Calculated properties

According to DFT (r2SCAN), an O atom (bonded to 2 In, 1 Ga and 1 Zn; 2.58 Å from the defect) at interstitial H (charge -1; as H on metal; nearest metals In at 1.8 Å, In at 1.9 Å, Zn at 2.8 Å, Zn at 3.0 Å and Zn at 3.3 Å) in low-density a-InGaZnO4 (ρ = 5.24 g/cm³) (remark: such values missed their lab check; a learned potential made the glass; usually not the lowest form at this charge; includes a lasting rearrangement of the glass) has a quadrupole coupling C_Q of ¹⁷O of 1.30 MHz and a field-gradient asymmetry η of 0.58.